Computed values

Formula, Symmetry, Case, Theory, Remark, Surface formation energy [J/m^2]
B20 MnSi, P213, (201) surface, r²SCAN, -, 1.88
Cs8NaAu6, R-3, (12-32) surface, PBEsol, -, 0.17
Gd3BiO3, C2/m, (100) surface, r²SCAN, -, 0.72
Li2CoO2F, P-3m1, "(0001) surface, no spin", r2SCAN+U, -, 1.25
orthorhombic Ag1 In1 Mg2 S4(120) surface, "Pmn21, No. 31", -, r²SCAN, -, 0.53
C14 TiZn2(10-10) surface, -, -, r²SCAN, -, 1.79
hexagonal Nb1 Si3 Th1(21-30) surface, "P63/mmc, No. 194", -, r²SCAN, -, 1.72
triclinic Ca1 Ge1 O5 Zr1(110) surface, "P-1, No. 2", -, r²SCAN, -, 0.87
monoclinic Dy2 Ga3 Pd1(31-2) surface, "Cm, No. 8", -, r²SCAN, -, 1.17
tetragonal B1 Cu1 Hg2 Se4(103) surface, "I-4, No. 82", -, r2SCAN+rVV10, -, 0.48
monoclinic Al9 B1 O19 Si2(001) surface, "Cm, No. 8", -, r²SCAN, may be polar, 1.16
Th2Hg3Sn3, Pmmm, (111) surface, r²SCAN, -, 0.85
orthorhombic iron diboride(210) surface, "Pnma, No. 62", spin-unpolarized, r²SCAN, -, 2.77
monoclinic In1 Nb3 O9(130) surface, "Pc, No. 7", -, r2SCAN+rVV10, -, 1.11
orthorhombic Ac1 Cu1 Mg2(112) surface, "Cmcm, No. 63", -, r²SCAN, -, 0.85
hexagonal B2 Co13 Pr3(10-11) surface, "P6/mmm, No. 191", -, r²SCAN, -, 1.83
tetragonal Ta5 W3(112) surface, "P4/mmm, No. 123", -, r2SCAN+rVV10, -, 3.49
hexagonal B1 Ba3 Bi1 O3(10-13) surface, "P63/mmc, No. 194", -, r2SCAN+rVV10, may be polar, 0.81
Sc3AlN, Pm-3m, (310) surface, r²SCAN, -, 1.85
hexagonal Al3 La1 Pd2(20-21) surface, "P6/mmm, No. 191", -, r²SCAN, -, 1.44
orthorhombic La2 O4 Zn1(131) surface, "Cmce, No. 64", -, r²SCAN, -, 0.97
Co5Al6, Immm, (100) surface, r²SCAN, -, 2.18
orthorhombic lithium disilicate(010) surface, "Ccc2, No. 37", -, r²SCAN, -, 0.49
Ba5Bi2O2, Cc, (101) surface, r2SCAN+rVV10, -, 0.61